Formula; Space group; Case; Theory; Remark; Result; experiment
Lu4ScCd5; P4/mmm, tetragonal; -; PET-OMat-S (machine-learned potential); without LO-TO splitting; highest optical phonon frequency at Γ 173 cm^-1; -
LaPdAs; I41md; -; hybrid DFT (HSE06); -; calculated bandgap energy 0.0 eV; -
GeSn5C2; Pm; -; DFT (r2SCAN); doubtful: it includes the strain energy of another functional's geometry; heat of formation 0.6 eV/atom; -
beta-krypton difluoride; P4_2/mnm, tetragonal; at a pressure of 2 GPa; mTASK; -; calculated bandgap energy 4.3 eV; -
Mg2InSbO6; R3, rhombohedral; uniaxial [0001] strain of +1%; hybrid DFT (HSE06); -; "lattice parameter a 5.229 Å; c 14.24 Å; density 5.632 g/cm^3; average nearest-neighbor distance ⟨dNN⟩ 2.014 Å; smallest first-neighbour distance of indium 2.104 Å; distance from In to its farthest first-shell neighbor 2.266 Å"; unstrained Mg2InSbO6 (rhombohedral Mg3TeO6 type, R-3): density 5.43 g/cm³ (X-ray density)
La3Ni2Ge2; Immm, orthorhombic; -; vdW-DF-cx; -; N(E) within ~0.2 eV of EF 0.891 states/eV per atom; -
AlBiS; Cmc2_1, orthorhombic; (001) biaxial strain, ε = -2%; DFT (r2SCAN); doubtful; energy relative to the unstrained structure 6.576 meV per atom; -
PbMn2F6; P-31m, trigonal; ferromagnetic (11-20) planes stacked antiferromagnetically; DFT (r2SCAN); -; net spin moment 0.0 μB per atom; -